Calculated properties

r2SCAN+rVV10 predicts that GeSc2Te4 [R-3m] has a V/N of 29.1 Å³/atom. DFT-PBEsol gives MgCdZn₂O₄ [No. 38] a calculated band gap of 0.65 eV.